Computed values

When In2GaSb2Bi (Imm2) is calculated with HSE (remark: doubtful: the step to a band edge, which was taken from another method's bands, may not hold here), the calculated band gap is 0.00 eV.
We ran GGA-PBE on MnCoLuO4 (R3m) and found that its volume is 12.2 Å³ per atom.